{"compound": "η2-CuAl(001) (Al/Cu-terminated, axes b < c < a) with a NH3 adlayer", "system": "1.23 nm² cell", "method": "harmonic free energies on r²SCAN+rVV10//rev-vdW-DF2", "remark": "not checked against measurements; rough, and ignores reactions", "thermodynamic equilibrium coverage (T = 200 °C, p = 10 Pa NH3) [per nm²]": 0.8, "thermodynamic equilibrium coverage (T = 300 °C, p = 10 Pa NH3) [per nm²]": 0.0, "thermodynamic equilibrium coverage (T = 400 °C, p = 10 Pa NH3) [per nm²]": 0.0}
{"compound": "H adlayer on the Ir(100) surface", "system": "1.19 nm² cell", "method": "harmonic free energies on optB88-vdW//rev-vdW-DF2", "remark": "rough, and ignores reactions", "thermodynamic equilibrium coverage (T = 200 °C, p = 10 Pa H2) [per nm²]": 13.4, "thermodynamic equilibrium coverage (T = 300 °C, p = 10 Pa H2) [per nm²]": 13.4, "thermodynamic equilibrium coverage (T = 400 °C, p = 10 Pa H2) [per nm²]": 0.0}